Computed values

LiInHfZrS6 in C2 by r2SCAN+rVV10 → bulk modulus 41 GPa
L12 FePd3 in Pm-3m, neutral V_{Fe}, Fe-rich by DFT (r2SCAN) → defect formation energy 1.60 eV
Ge4Te5 in P-3m1 by r2SCAN+rVV10 → calculated band gap 0.00 eV
AsMoO5 in Cc by r2SCAN+U → volume 14.1 Å³/atom